Simulation summary

corundum (Al2O3), complex of a gallium atom occupying an aluminum lattice site and a carbon atom occupying an oxygen lattice site, charge +3, spin 1/2, about C1 symmetry | PBEsol on HSE06 geometries | total spin-up minus spin-down population of the Al atoms: 0.08 electrons | total spin-up minus spin-down population of the C atoms: 0.53 electrons | total spin-up minus spin-down population of the Ga atoms: 0.04 electrons | total spin-up minus spin-down population of the O atoms: 0.35 electrons
monoclinic HfO2, complex of interstitial hydrogen and a sulfur atom occupying an oxygen lattice site, charge 0, spin 1/2, on the O site with 3 Hf at a mean 2.08 Å, about C1 symmetry, nucleus: Hf with 6 O at 2.05 to 2.26 Å, 1 H at 2.36 Å and 1 S at 2.57 Å, 2.36 Å from the atom with the most spin | r²SCAN on HSE06 geometries (remark: this charge is never the stable one; the isotropic part lacks core polarization) | isotropic hyperfine coupling constant of ¹⁷⁷Hf: -8.75 MHz | ¹⁷⁷Hf anisotropic hyperfine parameter b (A∥ = a + 2b): -0.68 MHz
inward diffusion of P at the Si-terminated PtSi(011) surface, axes b < a < c, 1.3 P atoms/nm², from its most stable site on the surface to that up to 2.37 Å deep | r²SCAN+rVV10 + harmonic transition-state theory on rescaled rev-vdW-DF2 geometries and vibrations (remark: not checked against measurements; the saddle leads to a state with a displaced host atom) | log₁₀ rate constant (s⁻¹) at 200 °C: -20.9 | log₁₀ rate constant (s⁻¹) at 300 °C: -15.1 | log₁₀ rate constant (s⁻¹) at 400 °C: -11.0
TiN(111), with a full layer of O in the places of the next N, band of the skeletal bend at Ti bonded to three N and three O (mixed with the motion of the slab's own bonds; 5 modes per cell), 0.9 nm² cell | GGA-PBEsol (remark: such values missed their lab check in r2SCAN+rVV10; an idealized termination; less sure, as it couples to atoms that were held) | intensity-weighted ⟨ν̃_harm⟩: 319 cm⁻¹
Br-doped 2H-MoTe2 (P63/mmc, 6.25% of Te sites substituted, 1.6×10²¹ cm⁻³), bulk layered crystal, periodic array of neutral dopants, at the undoped r2SCAN+rVV10 lattice, site symmetry m, no spin-orbit coupling | TASK on r²SCAN+rVV10 geometries (remark: not checked against measurements; another form is close in energy, and other methods may prefer it) | height of the K conduction valley above the conduction band minimum, undoped host: 0.027 eV | energy depth of the K valence valley under the valence band edge, undoped host: 0.038 eV | doping-induced change in the K valence valley depth beneath the valence band top: -0.042 eV
GaN [P6_3mc, no. 186], Ga-site Be at an a-type TED, Burgers vector 1/3⟨11-20⟩, line along [0001], glide plane (1-100), core structure: 8 ring, one defect per 10.4 Å of line | r²SCAN | nearest-neighbor distance of Be in bulk, q = -1: 1.83 Å | Löwdin partial charge of Be in the bulk for the -1 charge state: 1.56 e
the gas-phase ion-pair formation e⁻ + Zr(OMe)4(OMe2) → Zr(OMe)3(OMe2)⁺ + OCH3⁻ + e⁻ | ωB97M-V//ωB97X-D3(BJ) (remark: not checked against measurements) | thermodynamic threshold energy at 0 K: 7.58 eV
antiparallel bilayer of Bi2Se3 in AbCaB CbAcB stacking, sites lettered from the bottom, anions in capitals | HSE06 on r²SCAN+rVV10 geometries (remark: not checked against measurements) | calculated energy band gap: 1.10 eV